Calculated properties

At the optB88-vdW//rev-vdW-DF2 level, the reaction Al(C2H5)2(Cp)* → Al(C2H5)(Cp)* + C2H5* on Al/Ni-terminated NiAl(110) (remark: the same calculation in rev-vdW-DF2 missed its lab check; an adsorbate's ring lies on the surface, and has nearly left its metal) shows a forward activation barrier from the adsorbed reactant of 0.12 eV.
According to r2SCAN, the silicon-fluorine pair (Si_{C}–F_{C}) in 4H-carborundum (4H, q = -1, C site (4 × Si at 1.89 Å)) (remark: such values missed their lab check) has an initial-state C 1s BE shift vs. pristine bulk (one atom, 2.5 Å from defect center) of -0.44 eV, an initial-state C 1s BE shift vs. pristine bulk (one atom, 2.7 Å from defect center) of -0.26 eV, an initial-state C 1s BE shift vs. pristine bulk (one atom, 2.9 Å from defect center) of -0.62 eV, an initial-state C 1s BE shift vs. pristine bulk (one atom, 3.2 Å from defect center) of -0.20 eV, an initial-state C 1s BE shift vs. pristine bulk (one atom, 3.8 Å from defect center) of -0.44 eV and a C 1s binding energy shift from the defect-free crystal in the initial-state approximation, for one atom 3.9 Å from the defect centre (lower value of 2 site types at this distance) of -0.67 eV.
According to HSE06 ΔSCF on r²SCAN+rVV10 geometries, a surface Zn atom (bonded to 3 O, and to O of the adsorbate; 1.4 Å below the adsorbate-free surface's top heavy atom) beside the adsorbed product of the step OH* + MeOH → OMe* + H2O on hydroxyl-covered wurtzite-type ZnO(0001) bearing 5.6 bridge-bonded OH groups per square nanometer (θ = 0.92 nm⁻²) (remark: the slab has an unscreened polarization field; the slab's own field lowers the top's lines by roughly 0.2 eV against the substrate's; the product may have lower forms) has a Zn 2p3/2 chemical shift referenced to the substrate's own Zn 2p3/2 line of 0.34 eV.
According to r²SCAN+rVV10, a freestanding ZrO₂ membrane with (111) faces and 5 cation layers, derived from the centrosymmetric Pbcn polymorph (reference cell for hkl: 5.0 × 5.6 × 5.2 Å, adsorbate loading per face: 4 H₂O per 48 Å²) (remark: not checked against measurements; the Pbcn crystal isn't quite a minimum; the bare film is only metastable; some molecules are loosely bound and turn easily; sensitive to the arrangement of H) has a change in ionization potential relative to the bare film (from the bulk VBM, averaged over both surfaces) of -0.34 eV.
According to binary-encounter-Bethe (BEB) theory on Hartree-Fock orbitals with an ωB97M-V threshold, gaseous GaBr3(py) (name: tribromo(pyridine)gallium) (remark: this method missed its lab check) has a maximum total electron-impact ionization cross section of 25.4 Å².
According to HSE06-D3(BJ)//r²SCAN+rVV10, the reaction Hf* + 4 F* + 4 Si(CH3)3(OCH3)(g) → Hf vacancy + Hf(OCH3)4(g) + 4 SiF(CH3)3(g) at a top Hf atom (originally bonded to 6 F; already out on the surface, 6.3 Å from its lattice site) on fluorinated m-HfO₂(-111) with 18.3 F/nm² (restructured surface, 1.31 nm² supercell) (remark: r2SCAN+rVV10 missed its lab check on which materials etch; the surface has many rebuilt forms, and lower ones may exist; the surface is metastable, as it has a lower form) has a net reaction energy per atom removed of 2.13 eV.
At the DD-PBE0 on r²SCAN geometries level, amorphous GeS₂ with one added Co atom (in charge state +3, E_F = (E_VBM + E_CBM)/2, averaged over the most favourable site per cell) (remark: not checked against measurements; a learned potential made the glass; the guest binds to a flaw of the glass in some cells; charge or spin leaves the guest in some cells; an electronic state is unsure) shows a solution energy relative to a free Co atom of -0.76 eV.
According to HSE06, the nitrogen-bismuth pair (Nᵢ–Bi_{Si}) in diamond cubic elemental silicon (space group Fd-3m) (total magnetic moment 0 μB for q = +2 and 1 μB for q = +1) (remark: other motions may carry the capture; such barriers missed their lab check, and real ones can be far lower) has an activation barrier for capture of an electron at charge +2, Marcus model of 1.13 eV.
At the r2SCAN level, a Zn atom (bonded to 4 O; 3.11 Å from the defect) at two interstitial H from a split H2 (charge 0; as one H on metal and a hydroxyl; the metals nearest to either H are Zn at 1.7 Å, Zn at 1.7 Å, Zn at 2.3 Å, Zn at 2.4 Å and Zn at 2.6 Å) in amorphous indium-zinc oxide (1:5 In:Zn) (remark: not checked against measurements; a learned potential made the glass; with the core hole its sign may differ) shows a ΔE_B(Zn 1s, initial state) with respect to the pristine-film Zn average of -0.08 eV and a Zn 1s BE shift (initial state only, same atom, defective minus pristine) of 0.03 eV.
At the HSEsol level, the antimony-gallium pair (Sb_{Sn}–Ga_{Sn}) in rutile tin(IV) oxide (energetically preferred configuration in each charge state) (remark: not checked against measurements) shows a relaxation volume ΔV_rel of the 0 charge state of -7.3 Å3, a strain derivative of the formation energy in charge state 0 under tensile biaxial strain in the (001) plane of 91 meV/% and a slope of defect formation energy vs. axial tensile strain, uniaxial stress in the [100] direction, q = 0 of 18 meV/%.
According to harmonic transition-state theory on RPBE//rev-vdW-DF2, the surface step AlH(CH₃)* → AlH* + CH₃* on Al-terminated ZrAl₃(110) with the D0₂₃ structure has a log10 of the forward rate constant in s⁻¹ at 200 °C of 5.9, a log10 of the forward rate constant in s⁻¹ at 300 °C of 7.1, a log10 of the forward rate constant in s⁻¹ at 400 °C of 7.9 and a log10 of the reverse reaction rate per site in s⁻¹ at unit coverages and 300 °C of 10.1.
At the r2SCAN level, nickel-site niobium (Nb_{Ni}) in nickel monosilicide (space group Pnma) (element-rich limits at μ_i = μ_i(pure element) or where a vacancy formation energy reaches zero, other compounds neglected) (remark: not checked against measurements) shows a heat of solution of bulk niobium at the Ni-rich limit of 1.93 eV and a heat of solution of bulk niobium at the Si-rich limit of 0.98 eV.